Calculated properties

r2SCAN gives Cu₂InLaO₄ (P2/m) (remark: doubtful: the cell and its end members may not have kept one structure) an excess enthalpy over a mechanical mixture of R3̄m LaCuO₂ and R3̄m InCuO₂ of 68.85 meV/atom.